First-principles data

formula  symmetry  system  functional  remark  ΔE_sub [eV]
monoclinic In2PbTe4Th  P2/m  Br_{Te} (next to 3 In, 2 Pb and 1 Th), 1 out of 16  r²SCAN  -  -0.29
TaNbRu4Rh2  P4/mmm  W substituting for Nb, 1 in 4  r2SCAN+rVV10  doubtful: it includes the strain energy of another functional's geometry  0.57
orthorhombic CoNiSi  Pnma  Pd_{Si}, 1 out of 8  PET-OMat-S (machine-learned potential)  -  2.69
monoclinic Bi3InSe6  Cm  Hf_{Bi} (site 1 of 3), 1 out of 9  HSE06+D3(BJ)  doubtful: it includes the strain energy of another functional's geometry  -2.20
hexagonal La4MnOS6  P6_3mc  N_{O}, 1 out of 4  HSE  not the ground state; doubtful: it includes the strain energy of another functional's geometry  5.59
CdI2-type HfTe2  -  As_{Te}, 1 out of 18  r2SCAN+D3(BJ)  -  0.78
baddeleyite-type NOTa  -  La_{Ta}, 1 out of 8  optB88-vdW  doubtful: it includes the strain energy of another functional's geometry  2.26
monoclinic Ga8S4Se3Te  Pm  Br_{S} (site 1 of 4), 1 out of 8  rVV10  -  0.96
monoclinic BGa4In2P7  Cm  Si_{In} (site 2 of 2), 1 out of 4  HSE  doubtful: it includes the strain energy of another functional's geometry  0.92
orthorhombic AsGaInP  Pmm2  N_{P} (next to 2 Ga and 2 In), 1 out of 8  r2SCAN+D3(BJ)  -  1.26
ZrSi2O6  C2/c  S substituting for O (site 3 of 3), 1 in 24  r2SCAN+rVV10  -  4.20
monoclinic Cs2PbS4Zn2  C2/m  Cl_{S} (3-fold site), 1 out of 12  HSE  doubtful: it includes the strain energy of another functional's geometry  0.84
trigonal NbPtS6Sn  P3m1  Cr_{Pt}, 1 out of 4  r²SCAN  doubtful: it includes the strain energy of another functional's geometry  -0.52
trigonal Ba3HfO9Ti2  P-3m1  Ga_{Ti}, 1 out of 6  GGA-PBEsol  -  5.81
monoclinic Ba3Pd2Zn4  C2/m  Li_{Zn} (next to 1 Pd and 2 Zn), 1 out of 12  BLYP  doubtful: it includes the strain energy of another functional's geometry  0.30
monoclinic Al3Ga5Sb8  Cm  Se_{Sb} (site 2 of 8), 1 out of 24  r2SCAN+D3(BJ)-ATM  doubtful  0.11
Ga5As3Se3  Pmm2  Ge substituting for As (site 1 of 2), 1 in 12  GGA-PBEsol  -  1.05
tetragonal Al6CoLa  P4/mmm  Ge_{Al} (5-fold site), 1 out of 24  GGA-PBEsol  -  -0.78
ScIn3S6  P21/m  Sn substituting for Sc, 1 in 4  r²SCAN  -  4.65
MgTe  R3m  Se substituting for Te (site 1 of 3), 1 in 21  HSE  -  -0.64
monoclinic AgCNO  P2_1/m  Ca_{Ag}, 1 out of 8  rVV10  -  -3.84
tetragonal AuGa7La2  P-4m2  Cu_{Au}, 1 out of 4  PET-OMAD-S (machine-learned potential)  -  0.59
monoclinic IrLaO4  P2_1/c  Ru_{Ir}, 1 out of 4  GGA-PBEsol  doubtful  -0.93
YTi2Co2  I4/mmm  Ni substituting for Co, 1 in 10  rMS-RPBEl  doubtful: it includes the strain energy of another functional's geometry  -0.20
Sn3GeSi12  Cm  In substituting for Sn (next to 3 Si and 1 Sn), 1 in 9  HSE  doubtful: it includes the strain energy of another functional's geometry  0.32
Sc2VRh5B2  P4/mbm  Nb substituting for V, 1 in 4  GGA-PBEsol  -  -0.08
cubic CaLaMg2  Fm-3m  Sc_{Ca}, 1 out of 8  GGA-PBEsol  -  0.29
Cu2S5Sb2  -  Cd_{Sb} in a sheet, 1 out of 8  GGA-PBEsol  -  0.48
tetragonal O6Ta2Zn  P4_2/mnm  Bi_{Ta}, 1 out of 8  r²SCAN  -  8.11
orthorhombic In3N2P  Cmc2_1  Pb_{In} (site 3 of 3), 1 out of 12  r²SCAN  -  1.64
monoclinic BrCl3W  C2/m  I_{Br}, 1 out of 6  optB88-vdW  doubtful: it includes the strain energy of another functional's geometry  0.46
L10 IrV  P4/mmm  Nb_{Ir}, 1 out of 16  PET-OMat-S (machine-learned potential)  -  1.21